GaZn$_2$Hf$_2$ [#65], (100) facet, 10.5-Å-thick slab; r2SCAN; WF: 4.49 eV
AlZn$_2$Ba [#160], (11$\bar{2}$0) facet, 6.5-Å-thick slab; r2SCAN; WF: 3.15 eV